DFT results

| Compound | Case | Method | Remark | Result |
|---|---|---|---|---|
| bare Ag(111) | Cl atom (in Cl4Mo; bonded to Mo, and to Ag of the surface; one of 3 alike) of the adsorbed product of the step MoCl5 → MoCl4* + Cl*, coverage 0.87 per nm² | r2SCAN+rVV10 | may be in another magnetic state; the product may have lower forms | Cl-Mo bond distance 2.44 Å; Cl(adsorbate)-Ag(surface) bond distance 2.66 Å; height above the topmost non-hydrogen atom of the adsorbate-free surface 2.4 Å |
| (2×2)-O_fcc/Ir(111) at θ_O = 0.25 | Cl atom (bonded to Mo; one of 2 alike) of intact adsorbed MoOCl4, surface concentration Γ = 0.98 nm⁻² | r2SCAN+rVV10 | at best metastable, as a reacted form is lower | Cl-Mo bond distance 2.31 Å; height above the topmost non-hydrogen atom of the adsorbate-free surface 2.5 Å |
| bare cubic TaN(100), distorted | Cl atom (bonded to Mo) of intact adsorbed MoCl5, coverage 0.65 per nm² | r2SCAN+rVV10 | the thin slab distorts; the surface is metastable, as it has a lower form; may be in another magnetic state | Cl-Mo bond distance 2.39 Å; height above the topmost non-hydrogen atom of the adsorbate-free surface 4.0 Å |
| bare zinc-blende ZnS(110) | Cl atom (bonded to Mo; one of 2 alike) of intact adsorbed MoO2Cl2, coverage 0.82 per nm² | r2SCAN+rVV10 | - | Cl-Mo bond distance 2.31 Å; height above the topmost non-hydrogen atom of the adsorbate-free surface 3.0 Å |